Simulation summary

Ga3Co4Cr in P4/mmm, neutral V_Co defect (8-fold site), supercell of 32 atoms
functional: DFT (r2SCAN)
remark: doubtful
electronic density of states near the Fermi level (within about 0.4 eV): 0.511 states/eV per atom
spin polarisation near the Fermi level: 39.70 %
total spin magnetic moment of the cell: 16.28 μ_B
maximum atom-resolved spin moment: 1.774 μ_B

InPd2Ti2 in P4/mbm
functional: PET-MAD-S 1.6 (machine-learned potential)
remark: without LO-TO splitting
maximum zone-center phonon frequency (no LO-TO splitting): 268 1/cm